First-principles data

Ba1 Hf3 O8 Sr1 [Cm]
functional: HSE06
average O-site bond length (first coordination sphere): 2.133 Å